DFT results

r2SCAN+rVV10 run on H-terminated Si(111) (one H per surface Si atom), etch step (*Si)3Si(OH) + HF(g) → (*Si)2SiF(OH) + *SiH (HF breaking the Si-Si back bond), 1.15 nm² cell (remark: its k-points omit Γ, so the gap may be too wide) finished: slab HOMO energy vs. vacuum before the reaction step = -4.98 eV, pre-reaction lowest unoccupied energy level of the slab with respect to vacuum = -3.56 eV
r2SCAN+rVV10 run on α-cristobalite SiO2(101) with 4.9 single silanols per nm², etch step (*CH2)(*O)2SiF + HF(g) + HF(g) → (*CH2)(*O)SiF2 + *OH + HF(g) (HF breaking the Si-O back bond, with a second HF as the proton's relay; CH2 in place of one of the site's O neighbours), 1.63 nm² cell finished: highest occupied orbital energy ε_HOMO of the slab relative to E_vac (post-step, any volatile product removed) = -8.06 eV, E_LUMO of the reacted slab (E_vac = 0, any gas product removed) = -1.51 eV, post-reaction outward dipole of the simulation cell minus that of the pre-reaction surface (any gas-phase product excluded) = -0.01 e Å